Relaxed structures from a DFT study of these cases:
- a 2-atom Al cluster on bare TaC(100)
- a single Al adatom on bare TaC(100)
- a 3-atom Al cluster on bare TaC(100)
- a 4-atom Al cluster on bare TaC(100)
- a 5-atom Al cluster on bare TaC(100)
- a 6-atom Al cluster on bare TaC(100)

They can include metastable forms and reference structures, such as a clean host or a free molecule. Learned potentials proposed many of the starting structures, and made any amorphous part.

A slab (AlC52Ta52), relaxed in r2SCAN+rVV10 with the first 52 atoms held:
105
Lattice="11.3545 0 0 0 11.3545 0 0 0 25.2" pbc="T T F"
C 0 0 2
Ta 2.184 0.437 2
C 4.367 0.873 2
Ta 6.551 1.31 2
C 8.734 1.747 2
Ta 10.918 2.184 2
C 1.747 2.62 2
Ta 3.93 3.057 2
C 6.114 3.494 2
Ta 8.298 3.93 2
C 10.481 4.367 2
Ta 1.31 4.804 2
C 3.494 5.24 2
Ta 5.677 5.677 2
C 7.861 6.114 2
Ta 10.044 6.551 2
C 0.873 6.987 2
Ta 3.057 7.424 2
C 5.24 7.861 2
Ta 7.424 8.298 2
C 9.608 8.734 2
Ta 0.437 9.171 2
C 2.62 9.608 2
Ta 4.804 10.044 2
C 6.987 10.481 2
Ta 9.171 10.918 2
Ta 0 0 4.227
C 2.184 0.437 4.227
Ta 4.367 0.873 4.227
C 6.551 1.31 4.227
Ta 8.734 1.747 4.227
C 10.918 2.184 4.227
Ta 1.747 2.62 4.227
C 3.93 3.057 4.227
Ta 6.114 3.494 4.227
C 8.298 3.93 4.227
Ta 10.481 4.367 4.227
C 1.31 4.804 4.227
Ta 3.494 5.24 4.227
C 5.677 5.677 4.227
Ta 7.861 6.114 4.227
C 10.044 6.551 4.227
Ta 0.873 6.987 4.227
C 3.057 7.424 4.227
Ta 5.24 7.861 4.227
C 7.424 8.298 4.227
Ta 9.608 8.734 4.227
C 0.437 9.171 4.227
Ta 2.62 9.608 4.227
C 4.804 10.044 4.227
Ta 6.987 10.481 4.227
C 9.171 10.918 4.227
Ta 2.181 0.434 6.402
Ta 6.559 1.329 6.413
Ta 10.898 2.192 6.413
Ta 3.939 3.06 6.394
Ta 1.3 4.801 6.394
Ta 5.696 5.669 6.413
Ta 10.036 6.531 6.413
Ta 3.059 7.427 6.402
Ta 7.427 8.288 6.394
Ta 0.44 9.169 6.402
Ta 4.801 10.047 6.402
Ta 9.168 10.927 6.394
C 11.352 0.001 6.478
C 4.367 0.876 6.478
C 8.732 1.743 6.499
C 1.742 2.619 6.478
C 6.11 3.495 6.498
Ta 8.297 3.93 6.502
C 10.484 4.365 6.499
C 3.498 5.242 6.478
C 7.862 6.117 6.499
C 0.873 6.985 6.478
C 5.243 7.86 6.478
C 9.609 8.73 6.478
C 2.62 9.608 6.475
C 6.986 10.485 6.478
Ta 4.365 0.87 8.549
Ta 1.748 2.616 8.545
Ta 3.492 5.244 8.545
Ta 0.875 6.991 8.548
Ta 5.237 7.862 8.548
Ta 9.611 8.736 8.545
Ta 2.62 9.608 8.548
Ta 6.983 10.48 8.545
Ta 0.003 11.353 8.548
Ta 8.739 1.724 8.611
Ta 6.091 3.489 8.611
C 8.297 3.93 8.617
Ta 10.503 4.372 8.611
Ta 7.856 6.136 8.611
C 2.181 0.436 8.721
C 6.538 1.293 8.706
C 10.935 2.171 8.706
C 3.929 3.058 8.727
C 1.31 4.803 8.727
C 5.66 5.69 8.705
C 10.057 6.568 8.705
C 3.059 7.424 8.721
C 7.424 8.298 8.727
C 0.437 9.169 8.721
C 4.803 10.046 8.721
C 9.17 10.917 8.727
Al 8.297 3.93 10.608

A slab (AlC52Ta52), relaxed in RPBE with the first 52 atoms held:
105
Lattice="11.3545 0 0 0 11.3545 0 0 0 25.2" pbc="T T F"
C 0 0 2
Ta 2.184 0.437 2
C 4.367 0.873 2
Ta 6.551 1.31 2
C 8.734 1.747 2
Ta 10.918 2.184 2
C 1.747 2.62 2
Ta 3.93 3.057 2
C 6.114 3.494 2
Ta 8.298 3.93 2
C 10.481 4.367 2
Ta 1.31 4.804 2
C 3.494 5.24 2
Ta 5.677 5.677 2
C 7.861 6.114 2
Ta 10.044 6.551 2
C 0.873 6.987 2
Ta 3.057 7.424 2
C 5.24 7.861 2
Ta 7.424 8.298 2
C 9.608 8.734 2
Ta 0.437 9.171 2
C 2.62 9.608 2
Ta 4.804 10.044 2
C 6.987 10.481 2
Ta 9.171 10.918 2
Ta 0 0 4.227
C 2.184 0.437 4.227
Ta 4.367 0.873 4.227
C 6.551 1.31 4.227
Ta 8.734 1.747 4.227
C 10.918 2.184 4.227
Ta 1.747 2.62 4.227
C 3.93 3.057 4.227
Ta 6.114 3.494 4.227
C 8.298 3.93 4.227
Ta 10.481 4.367 4.227
C 1.31 4.804 4.227
Ta 3.494 5.24 4.227
C 5.677 5.677 4.227
Ta 7.861 6.114 4.227
C 10.044 6.551 4.227
Ta 0.873 6.987 4.227
C 3.057 7.424 4.227
Ta 5.24 7.861 4.227
C 7.424 8.298 4.227
Ta 9.608 8.734 4.227
C 0.437 9.171 4.227
Ta 2.62 9.608 4.227
C 4.804 10.044 4.227
Ta 6.987 10.481 4.227
C 9.171 10.918 4.227
Ta 2.183 0.434 6.436
Ta 6.557 1.324 6.446
Ta 10.903 2.19 6.446
Ta 3.937 3.059 6.426
Ta 1.303 4.802 6.426
Ta 5.691 5.67 6.446
Ta 10.037 6.537 6.446
Ta 3.058 7.427 6.436
Ta 7.426 8.29 6.426
Ta 0.44 9.17 6.436
Ta 4.801 10.045 6.436
Ta 9.169 10.925 6.426
C 11.353 0.001 6.503
C 4.368 0.875 6.503
C 8.733 1.744 6.525
C 1.744 2.619 6.503
C 6.11 3.494 6.525
Ta 8.297 3.93 6.533
C 10.484 4.367 6.525
C 3.496 5.242 6.503
C 7.861 6.117 6.525
C 0.873 6.986 6.503
C 5.242 7.86 6.503
C 9.609 8.732 6.503
C 2.62 9.608 6.5
C 6.986 10.484 6.503
Ta 4.365 0.87 8.603
Ta 1.748 2.617 8.6
Ta 3.492 5.244 8.6
Ta 0.875 6.99 8.603
Ta 5.237 7.863 8.603
Ta 9.611 8.736 8.6
Ta 2.62 9.608 8.604
Ta 6.984 10.479 8.6
Ta 0.003 11.352 8.603
Ta 8.738 1.722 8.661
Ta 6.089 3.489 8.661
C 8.297 3.93 8.692
Ta 10.506 4.371 8.661
Ta 7.856 6.139 8.661
C 2.181 0.436 8.793
C 6.539 1.295 8.778
C 10.933 2.172 8.778
C 3.928 3.057 8.798
C 1.312 4.803 8.799
C 5.662 5.689 8.778
C 10.056 6.566 8.778
C 3.059 7.424 8.793
C 7.424 8.3 8.799
C 0.437 9.168 8.793
C 4.803 10.047 8.793
C 9.171 10.915 8.798
Al 8.297 3.931 10.721

A slab (AlC52Ta52), relaxed in PBEsol with the first 52 atoms held:
105
Lattice="11.3545 0 0 0 11.3545 0 0 0 25.2" pbc="T T F"
C 0 0 2
Ta 2.184 0.437 2
C 4.367 0.873 2
Ta 6.551 1.31 2
C 8.734 1.747 2
Ta 10.918 2.184 2
C 1.747 2.62 2
Ta 3.93 3.057 2
C 6.114 3.494 2
Ta 8.298 3.93 2
C 10.481 4.367 2
Ta 1.31 4.804 2
C 3.494 5.24 2
Ta 5.677 5.677 2
C 7.861 6.114 2
Ta 10.044 6.551 2
C 0.873 6.987 2
Ta 3.057 7.424 2
C 5.24 7.861 2
Ta 7.424 8.298 2
C 9.608 8.734 2
Ta 0.437 9.171 2
C 2.62 9.608 2
Ta 4.804 10.044 2
C 6.987 10.481 2
Ta 9.171 10.918 2
Ta 0 0 4.227
C 2.184 0.437 4.227
Ta 4.367 0.873 4.227
C 6.551 1.31 4.227
Ta 8.734 1.747 4.227
C 10.918 2.184 4.227
Ta 1.747 2.62 4.227
C 3.93 3.057 4.227
Ta 6.114 3.494 4.227
C 8.298 3.93 4.227
Ta 10.481 4.367 4.227
C 1.31 4.804 4.227
Ta 3.494 5.24 4.227
C 5.677 5.677 4.227
Ta 7.861 6.114 4.227
C 10.044 6.551 4.227
Ta 0.873 6.987 4.227
C 3.057 7.424 4.227
Ta 5.24 7.861 4.227
C 7.424 8.298 4.227
Ta 9.608 8.734 4.227
C 0.437 9.171 4.227
Ta 2.62 9.608 4.227
C 4.804 10.044 4.227
Ta 6.987 10.481 4.227
C 9.171 10.918 4.227
Ta 2.182 0.433 6.393
Ta 6.558 1.326 6.403
Ta 10.902 2.191 6.403
Ta 3.938 3.059 6.387
Ta 1.302 4.801 6.387
Ta 5.693 5.669 6.403
Ta 10.036 6.535 6.403
Ta 3.058 7.427 6.393
Ta 7.426 8.289 6.387
Ta 0.44 9.17 6.393
Ta 4.801 10.045 6.393
Ta 9.168 10.926 6.387
C 11.352 0.001 6.46
C 4.368 0.875 6.46
C 8.733 1.743 6.476
C 1.743 2.619 6.46
C 6.11 3.494 6.476
Ta 8.297 3.93 6.474
C 10.484 4.366 6.476
C 3.497 5.242 6.46
C 7.861 6.117 6.476
C 0.872 6.985 6.46
C 5.242 7.859 6.46
C 9.609 8.73 6.46
C 2.62 9.608 6.457
C 6.986 10.485 6.46
Ta 0.003 -0.001 8.525
Ta 4.366 0.87 8.525
Ta 1.748 2.617 8.522
Ta 3.492 5.243 8.522
Ta 0.874 6.99 8.525
Ta 5.237 7.862 8.525
Ta 9.61 8.736 8.522
Ta 2.62 9.608 8.525
Ta 6.984 10.479 8.522
Ta 8.739 1.724 8.576
Ta 6.091 3.489 8.576
C 8.297 3.93 8.601
Ta 10.503 4.372 8.576
Ta 7.856 6.136 8.576
C 2.182 0.436 8.697
C 6.539 1.295 8.688
C 10.932 2.172 8.688
C 3.929 3.057 8.703
C 1.311 4.803 8.703
C 5.662 5.688 8.688
C 10.055 6.566 8.688
C 3.059 7.424 8.697
C 7.424 8.299 8.703
C 0.437 9.169 8.697
C 4.803 10.046 8.697
C 9.17 10.917 8.703
Al 8.297 3.931 10.594

A slab (Al2C52Ta52), relaxed in r2SCAN+rVV10 with the first 52 atoms held:
106
Lattice="11.3545 0 0 0 11.3545 0 0 0 25.2" pbc="T T F"
C 0 0 2
Ta 2.184 0.437 2
C 4.367 0.873 2
Ta 6.551 1.31 2
C 8.734 1.747 2
Ta 10.918 2.184 2
C 1.747 2.62 2
Ta 3.93 3.057 2
C 6.114 3.494 2
Ta 8.298 3.93 2
C 10.481 4.367 2
Ta 1.31 4.804 2
C 3.494 5.24 2
Ta 5.677 5.677 2
C 7.861 6.114 2
Ta 10.044 6.551 2
C 0.873 6.987 2
Ta 3.057 7.424 2
C 5.24 7.861 2
Ta 7.424 8.298 2
C 9.608 8.734 2
Ta 0.437 9.171 2
C 2.62 9.608 2
Ta 4.804 10.044 2
C 6.987 10.481 2
Ta 9.171 10.918 2
Ta 0 0 4.227
C 2.184 0.437 4.227
Ta 4.367 0.873 4.227
C 6.551 1.31 4.227
Ta 8.734 1.747 4.227
C 10.918 2.184 4.227
Ta 1.747 2.62 4.227
C 3.93 3.057 4.227
Ta 6.114 3.494 4.227
C 8.298 3.93 4.227
Ta 10.481 4.367 4.227
C 1.31 4.804 4.227
Ta 3.494 5.24 4.227
C 5.677 5.677 4.227
Ta 7.861 6.114 4.227
C 10.044 6.551 4.227
Ta 0.873 6.987 4.227
C 3.057 7.424 4.227
Ta 5.24 7.861 4.227
C 7.424 8.298 4.227
Ta 9.608 8.734 4.227
C 0.437 9.171 4.227
Ta 2.62 9.608 4.227
C 4.804 10.044 4.227
Ta 6.987 10.481 4.227
C 9.171 10.918 4.227
Ta 2.196 0.427 6.409
Ta 10.902 2.182 6.394
Ta 3.948 3.051 6.406
Ta 8.284 3.911 6.417
Ta 1.307 4.811 6.395
Ta 5.678 5.677 6.398
Ta 10.048 6.543 6.396
Ta 3.071 7.444 6.417
Ta 7.407 8.303 6.406
Ta 0.453 9.172 6.394
Ta 9.16 10.928 6.408
C 0 0 6.477
C 4.367 0.875 6.468
Ta 6.544 1.296 6.492
C 8.732 1.741 6.501
C 1.746 2.623 6.47
C 6.111 3.492 6.499
C 10.476 4.363 6.475
C 3.494 5.245 6.478
C 7.861 6.11 6.478
C 0.879 6.991 6.475
C 5.244 7.862 6.499
C 9.609 8.732 6.469
C 2.623 9.613 6.501
Ta 4.811 10.059 6.492
C 6.989 10.48 6.468
Ta 0 0 8.546
Ta 1.727 2.63 8.537
Ta 10.478 4.37 8.547
Ta 3.482 5.239 8.548
Ta 7.873 6.115 8.548
Ta 0.877 6.985 8.547
Ta 9.628 8.724 8.537
Ta 4.309 0.916 8.603
C 6.54 1.292 8.624
Ta 8.757 1.747 8.613
Ta 6.104 3.523 8.608
Ta 5.251 7.832 8.608
Ta 2.598 9.607 8.613
C 4.815 10.062 8.624
Ta 7.046 10.439 8.603
C 2.165 0.456 8.71
C 10.912 2.183 8.731
C 3.906 3.072 8.712
C 8.302 3.932 8.713
C 1.309 4.811 8.719
C 5.678 5.677 8.746
C 10.046 6.544 8.719
C 3.053 7.423 8.713
C 7.449 8.282 8.712
C 0.443 9.171 8.731
C 9.19 10.898 8.71
Al 6.47 1.184 10.63
Al 4.885 10.17 10.631

A slab (Al2C52Ta52), relaxed in RPBE with the first 52 atoms held:
106
Lattice="11.3545 0 0 0 11.3545 0 0 0 25.2" pbc="T T F"
C 0 0 2
Ta 2.184 0.437 2
C 4.367 0.873 2
Ta 6.551 1.31 2
C 8.734 1.747 2
Ta 10.918 2.184 2
C 1.747 2.62 2
Ta 3.93 3.057 2
C 6.114 3.494 2
Ta 8.298 3.93 2
C 10.481 4.367 2
Ta 1.31 4.804 2
C 3.494 5.24 2
Ta 5.677 5.677 2
C 7.861 6.114 2
Ta 10.044 6.551 2
C 0.873 6.987 2
Ta 3.057 7.424 2
C 5.24 7.861 2
Ta 7.424 8.298 2
C 9.608 8.734 2
Ta 0.437 9.171 2
C 2.62 9.608 2
Ta 4.804 10.044 2
C 6.987 10.481 2
Ta 9.171 10.918 2
Ta 0 0 4.227
C 2.184 0.437 4.227
Ta 4.367 0.873 4.227
C 6.551 1.31 4.227
Ta 8.734 1.747 4.227
C 10.918 2.184 4.227
Ta 1.747 2.62 4.227
C 3.93 3.057 4.227
Ta 6.114 3.494 4.227
C 8.298 3.93 4.227
Ta 10.481 4.367 4.227
C 1.31 4.804 4.227
Ta 3.494 5.24 4.227
C 5.677 5.677 4.227
Ta 7.861 6.114 4.227
C 10.044 6.551 4.227
Ta 0.873 6.987 4.227
C 3.057 7.424 4.227
Ta 5.24 7.861 4.227
C 7.424 8.298 4.227
Ta 9.608 8.734 4.227
C 0.437 9.171 4.227
Ta 2.62 9.608 4.227
C 4.804 10.044 4.227
Ta 6.987 10.481 4.227
C 9.171 10.918 4.227
Ta 2.193 0.429 6.441
Ta 10.905 2.184 6.427
Ta 3.944 3.054 6.439
Ta 1.307 4.811 6.428
Ta 5.677 5.677 6.43
Ta 10.046 6.544 6.429
Ta 7.409 8.3 6.439
Ta 0.449 9.171 6.427
Ta 9.161 10.925 6.441
C -0.001 0 6.503
C 4.366 0.877 6.499
Ta 6.545 1.296 6.527
C 8.734 1.741 6.529
C 1.745 2.623 6.496
C 6.111 3.492 6.527
Ta 8.286 3.912 6.452
C 10.477 4.365 6.501
C 3.493 5.246 6.504
C 7.861 6.108 6.504
C 0.876 6.99 6.501
Ta 3.067 7.442 6.452
C 5.243 7.862 6.527
C 9.608 8.731 6.496
C 2.62 9.613 6.529
Ta 4.808 10.058 6.527
C 6.988 10.477 6.499
Ta -0.001 0 8.6
Ta 1.729 2.63 8.592
Ta 10.478 4.369 8.603
Ta 3.482 5.241 8.603
Ta 7.871 6.114 8.603
Ta 0.876 6.985 8.603
Ta 9.625 8.724 8.592
Ta 4.312 0.914 8.658
C 6.54 1.293 8.694
Ta 8.756 1.747 8.669
Ta 6.104 3.521 8.664
Ta 5.249 7.833 8.664
Ta 2.597 9.608 8.669
C 4.813 10.062 8.693
Ta 7.042 10.441 8.658
C 2.166 0.455 8.78
C 10.914 2.183 8.8
C 3.909 3.072 8.782
C 8.301 3.931 8.783
C 1.309 4.811 8.788
C 5.677 5.677 8.814
C 10.045 6.544 8.788
C 3.053 7.423 8.783
C 7.445 8.283 8.782
C 0.44 9.171 8.8
C 9.188 10.899 8.78
Al 6.478 1.198 10.742
Al 4.874 10.156 10.741

A slab (Al2C52Ta52), relaxed in PBEsol with the first 52 atoms held:
106
Lattice="11.3545 0 0 0 11.3545 0 0 0 25.2" pbc="T T F"
C 0 0 2
Ta 2.184 0.437 2
C 4.367 0.873 2
Ta 6.551 1.31 2
C 8.734 1.747 2
Ta 10.918 2.184 2
C 1.747 2.62 2
Ta 3.93 3.057 2
C 6.114 3.494 2
Ta 8.298 3.93 2
C 10.481 4.367 2
Ta 1.31 4.804 2
C 3.494 5.24 2
Ta 5.677 5.677 2
C 7.861 6.114 2
Ta 10.044 6.551 2
C 0.873 6.987 2
Ta 3.057 7.424 2
C 5.24 7.861 2
Ta 7.424 8.298 2
C 9.608 8.734 2
Ta 0.437 9.171 2
C 2.62 9.608 2
Ta 4.804 10.044 2
C 6.987 10.481 2
Ta 9.171 10.918 2
Ta 0 0 4.227
C 2.184 0.437 4.227
Ta 4.367 0.873 4.227
C 6.551 1.31 4.227
Ta 8.734 1.747 4.227
C 10.918 2.184 4.227
Ta 1.747 2.62 4.227
C 3.93 3.057 4.227
Ta 6.114 3.494 4.227
C 8.298 3.93 4.227
Ta 10.481 4.367 4.227
C 1.31 4.804 4.227
Ta 3.494 5.24 4.227
C 5.677 5.677 4.227
Ta 7.861 6.114 4.227
C 10.044 6.551 4.227
Ta 0.873 6.987 4.227
C 3.057 7.424 4.227
Ta 5.24 7.861 4.227
C 7.424 8.298 4.227
Ta 9.608 8.734 4.227
C 0.437 9.171 4.227
Ta 2.62 9.608 4.227
C 4.804 10.044 4.227
Ta 6.987 10.481 4.227
C 9.171 10.918 4.227
Ta 2.193 0.428 6.399
Ta 10.904 2.182 6.388
Ta 3.946 3.053 6.397
Ta 8.286 3.913 6.408
Ta 1.307 4.811 6.389
Ta 5.677 5.677 6.391
Ta 10.047 6.544 6.389
Ta 3.068 7.441 6.407
Ta 7.409 8.301 6.397
Ta 0.451 9.172 6.388
Ta 9.162 10.926 6.399
C 0 0 6.46
C 4.366 0.876 6.451
Ta 6.545 1.297 6.466
C 8.733 1.742 6.48
C 1.746 2.623 6.454
C 6.111 3.493 6.479
C 10.477 4.364 6.458
C 3.494 5.245 6.461
C 7.861 6.109 6.461
C 0.878 6.991 6.458
C 5.243 7.861 6.479
C 9.609 8.732 6.454
C 2.622 9.613 6.48
Ta 4.81 10.057 6.466
C 6.989 10.479 6.451
Ta 0 0 8.524
Ta 1.73 2.629 8.516
Ta 10.478 4.369 8.525
Ta 3.483 5.24 8.526
Ta 7.872 6.114 8.526
Ta 0.877 6.986 8.525
Ta 9.625 8.725 8.516
Ta 4.313 0.913 8.569
C 6.54 1.291 8.605
Ta 8.755 1.746 8.582
Ta 6.104 3.519 8.578
Ta 5.251 7.835 8.578
Ta 2.6 9.608 8.582
C 4.815 10.063 8.605
Ta 7.041 10.442 8.569
C 2.167 0.454 8.691
C 10.913 2.183 8.706
C 3.909 3.071 8.693
C 8.301 3.931 8.694
C 1.309 4.81 8.696
C 5.677 5.677 8.718
C 10.046 6.544 8.696
C 3.054 7.424 8.694
C 7.445 8.283 8.693
C 0.442 9.171 8.706
C 9.188 10.9 8.691
Al 6.474 1.19 10.613
Al 4.881 10.164 10.613

A slab (Al3C52Ta52), relaxed in r2SCAN+rVV10 with the first 52 atoms held:
107
Lattice="11.3545 0 0 0 11.3545 0 0 0 25.2" pbc="T T F"
C 0 0 2
Ta 2.184 0.437 2
C 4.367 0.873 2
Ta 6.551 1.31 2
C 8.734 1.747 2
Ta 10.918 2.184 2
C 1.747 2.62 2
Ta 3.93 3.057 2
C 6.114 3.494 2
Ta 8.298 3.93 2
C 10.481 4.367 2
Ta 1.31 4.804 2
C 3.494 5.24 2
Ta 5.677 5.677 2
C 7.861 6.114 2
Ta 10.044 6.551 2
C 0.873 6.987 2
Ta 3.057 7.424 2
C 5.24 7.861 2
Ta 7.424 8.298 2
C 9.608 8.734 2
Ta 0.437 9.171 2
C 2.62 9.608 2
Ta 4.804 10.044 2
C 6.987 10.481 2
Ta 9.171 10.918 2
Ta 0 0 4.227
C 2.184 0.437 4.227
Ta 4.367 0.873 4.227
C 6.551 1.31 4.227
Ta 8.734 1.747 4.227
C 10.918 2.184 4.227
Ta 1.747 2.62 4.227
C 3.93 3.057 4.227
Ta 6.114 3.494 4.227
C 8.298 3.93 4.227
Ta 10.481 4.367 4.227
C 1.31 4.804 4.227
Ta 3.494 5.24 4.227
C 5.677 5.677 4.227
Ta 7.861 6.114 4.227
C 10.044 6.551 4.227
Ta 0.873 6.987 4.227
C 3.057 7.424 4.227
Ta 5.24 7.861 4.227
C 7.424 8.298 4.227
Ta 9.608 8.734 4.227
C 0.437 9.171 4.227
Ta 2.62 9.608 4.227
C 4.804 10.044 4.227
Ta 6.987 10.481 4.227
C 9.171 10.918 4.227
Ta 6.543 1.296 6.405
Ta 10.934 2.178 6.408
Ta 3.919 3.053 6.412
Ta 8.303 3.929 6.39
Ta 1.328 4.802 6.408
Ta 5.661 5.686 6.408
Ta 10.057 6.551 6.392
Ta 7.413 8.306 6.408
Ta 0.442 9.178 6.413
C 2.619 9.607 6.448
Ta 9.171 10.918 6.399
C 11.353 0 6.49
Ta 2.195 0.432 6.492
C 4.366 0.871 6.478
C 8.736 1.746 6.477
C 1.75 2.62 6.499
C 6.114 3.495 6.472
C 10.489 4.366 6.476
C 3.497 5.239 6.5
C 7.861 6.113 6.469
C 0.871 6.988 6.492
Ta 3.057 7.431 6.487
C 5.237 7.862 6.477
C 9.607 8.734 6.477
Ta 4.785 10.037 6.486
C 6.985 10.479 6.498
Ta 8.732 1.76 8.547
Ta 6.129 3.507 8.543
Ta 10.482 4.363 8.547
Ta 7.877 6.107 8.538
Ta 9.604 8.723 8.549
C 2.194 0.433 8.629
Ta 4.406 0.925 8.606
Ta 1.741 2.635 8.614
Ta 3.506 5.221 8.613
Ta 0.843 6.97 8.602
C 3.062 7.432 8.628
Ta 5.292 7.829 8.607
Ta 2.538 9.593 8.59
C 4.784 10.039 8.644
Ta 7.02 10.489 8.595
Ta 11.312 11.351 8.602
C 6.56 1.318 8.717
C 10.912 2.193 8.706
C 3.951 3.072 8.731
C 8.304 3.928 8.718
C 1.304 4.793 8.722
C 5.701 5.67 8.712
C 10.043 6.549 8.73
C 7.428 8.288 8.717
C 0.404 9.166 8.699
C 9.165 10.918 8.745
Al 2.225 0.409 10.642
Al 3.087 7.466 10.643
Al 4.501 9.985 10.648

A slab (Al3C52Ta52), relaxed in r2SCAN+rVV10 with the first 52 atoms held:
107
Lattice="11.3545 0 0 0 11.3545 0 0 0 25.2" pbc="T T F"
C 0 0 2
Ta 2.184 0.437 2
C 4.367 0.873 2
Ta 6.551 1.31 2
C 8.734 1.747 2
Ta 10.918 2.184 2
C 1.747 2.62 2
Ta 3.93 3.057 2
C 6.114 3.494 2
Ta 8.298 3.93 2
C 10.481 4.367 2
Ta 1.31 4.804 2
C 3.494 5.24 2
Ta 5.677 5.677 2
C 7.861 6.114 2
Ta 10.044 6.551 2
C 0.873 6.987 2
Ta 3.057 7.424 2
C 5.24 7.861 2
Ta 7.424 8.298 2
C 9.608 8.734 2
Ta 0.437 9.171 2
C 2.62 9.608 2
Ta 4.804 10.044 2
C 6.987 10.481 2
Ta 9.171 10.918 2
Ta 0 0 4.227
C 2.184 0.437 4.227
Ta 4.367 0.873 4.227
C 6.551 1.31 4.227
Ta 8.734 1.747 4.227
C 10.918 2.184 4.227
Ta 1.747 2.62 4.227
C 3.93 3.057 4.227
Ta 6.114 3.494 4.227
C 8.298 3.93 4.227
Ta 10.481 4.367 4.227
C 1.31 4.804 4.227
Ta 3.494 5.24 4.227
C 5.677 5.677 4.227
Ta 7.861 6.114 4.227
C 10.044 6.551 4.227
Ta 0.873 6.987 4.227
C 3.057 7.424 4.227
Ta 5.24 7.861 4.227
C 7.424 8.298 4.227
Ta 9.608 8.734 4.227
C 0.437 9.171 4.227
Ta 2.62 9.608 4.227
C 4.804 10.044 4.227
Ta 6.987 10.481 4.227
C 9.171 10.918 4.227
Ta 2.199 0.424 6.405
Ta 10.903 2.196 6.404
Ta 3.94 3.054 6.393
Ta 1.288 4.809 6.392
Ta 5.692 5.686 6.411
Ta 10.031 6.524 6.413
Ta 3.071 7.451 6.413
Ta 7.41 8.288 6.411
Ta 0.46 9.166 6.392
Ta 9.162 10.921 6.393
C 4.367 0.879 6.474
Ta 6.551 1.31 6.487
C 8.735 1.741 6.474
C 1.744 2.622 6.47
C 6.111 3.496 6.474
Ta 8.288 3.914 6.501
C 10.476 4.359 6.497
C 3.49 5.25 6.472
C 7.858 6.109 6.5
C 0.874 6.987 6.477
C 5.244 7.866 6.5
C 9.612 8.724 6.472
C 2.627 9.616 6.497
Ta 4.814 10.06 6.501
C 6.992 10.479 6.474
C 0.004 11.352 6.47
Ta 1.732 2.627 8.539
Ta 3.468 5.251 8.539
Ta 0.874 6.987 8.549
Ta 9.634 8.724 8.539
Ta 0.015 11.347 8.539
Ta 4.312 0.928 8.604
C 6.551 1.31 8.613
Ta 8.79 1.692 8.604
Ta 6.046 3.541 8.604
C 8.275 3.892 8.642
Ta 10.499 4.363 8.612
Ta 7.861 6.134 8.613
Ta 5.241 7.84 8.613
Ta 2.603 9.611 8.612
C 4.827 10.083 8.642
Ta 7.056 10.434 8.604
C 2.172 0.458 8.711
C 10.93 2.162 8.711
C 3.901 3.082 8.715
C 1.3 4.81 8.73
C 5.652 5.691 8.733
C 10.049 6.545 8.712
C 3.053 7.429 8.712
C 7.45 8.283 8.732
C 0.448 9.165 8.73
C 9.201 10.893 8.715
Al 6.551 1.31 10.607
Al 8.214 3.792 10.654
Al 4.888 10.183 10.654

A slab (Al3C52Ta52), relaxed in r2SCAN+rVV10 with the first 52 atoms held:
107
Lattice="11.3545 0 0 0 11.3545 0 0 0 25.2" pbc="T T F"
C 0 0 2
Ta 2.184 0.437 2
C 4.367 0.873 2
Ta 6.551 1.31 2
C 8.734 1.747 2
Ta 10.918 2.184 2
C 1.747 2.62 2
Ta 3.93 3.057 2
C 6.114 3.494 2
Ta 8.298 3.93 2
C 10.481 4.367 2
Ta 1.31 4.804 2
C 3.494 5.24 2
Ta 5.677 5.677 2
C 7.861 6.114 2
Ta 10.044 6.551 2
C 0.873 6.987 2
Ta 3.057 7.424 2
C 5.24 7.861 2
Ta 7.424 8.298 2
C 9.608 8.734 2
Ta 0.437 9.171 2
C 2.62 9.608 2
Ta 4.804 10.044 2
C 6.987 10.481 2
Ta 9.171 10.918 2
Ta 0 0 4.227
C 2.184 0.437 4.227
Ta 4.367 0.873 4.227
C 6.551 1.31 4.227
Ta 8.734 1.747 4.227
C 10.918 2.184 4.227
Ta 1.747 2.62 4.227
C 3.93 3.057 4.227
Ta 6.114 3.494 4.227
C 8.298 3.93 4.227
Ta 10.481 4.367 4.227
C 1.31 4.804 4.227
Ta 3.494 5.24 4.227
C 5.677 5.677 4.227
Ta 7.861 6.114 4.227
C 10.044 6.551 4.227
Ta 0.873 6.987 4.227
C 3.057 7.424 4.227
Ta 5.24 7.861 4.227
C 7.424 8.298 4.227
Ta 9.608 8.734 4.227
C 0.437 9.171 4.227
Ta 2.62 9.608 4.227
C 4.804 10.044 4.227
Ta 6.987 10.481 4.227
C 9.171 10.918 4.227
Ta 2.202 0.429 6.409
Ta 10.908 2.183 6.394
Ta 3.946 3.045 6.409
Ta 8.289 3.915 6.413
Ta 1.308 4.809 6.394
Ta 5.678 5.677 6.395
Ta 10.047 6.545 6.394
Ta 3.066 7.439 6.413
Ta 7.409 8.309 6.409
Ta 0.447 9.172 6.394
Ta 9.154 10.926 6.409
C 0 0 6.477
C 4.37 0.872 6.475
Ta 6.543 1.294 6.498
C 8.735 1.743 6.495
C 1.747 2.621 6.47
C 6.113 3.493 6.493
C 10.478 4.364 6.472
C 3.494 5.242 6.475
C 7.861 6.113 6.475
C 0.877 6.99 6.472
C 5.242 7.861 6.493
C 9.608 8.733 6.47
C 2.621 9.611 6.495
Ta 4.812 10.061 6.498
C 6.986 10.482 6.475
Ta 0 0 8.546
Ta 1.727 2.628 8.539
Ta 10.481 4.375 8.544
Ta 3.478 5.233 8.546
Ta 7.878 6.121 8.546
Ta 0.874 6.98 8.544
Ta 9.628 8.727 8.539
Ta 4.311 0.917 8.623
C 6.546 1.3 8.64
Ta 8.775 1.76 8.594
Ta 6.111 3.543 8.59
Ta 5.244 7.812 8.59
Ta 2.58 9.594 8.594
C 4.809 10.055 8.64
Ta 7.044 10.438 8.623
C 2.165 0.452 8.718
C 10.916 2.185 8.733
C 3.911 3.074 8.721
C 8.304 3.933 8.714
C 1.309 4.81 8.719
C 5.678 5.677 8.745
C 10.046 6.545 8.719
C 3.051 7.421 8.714
C 7.444 8.281 8.721
C 0.439 9.17 8.733
C 9.191 10.902 8.718
Al 6.507 1.229 10.622
Al 4.849 10.125 10.623
Al 5.666 0.008 12.769
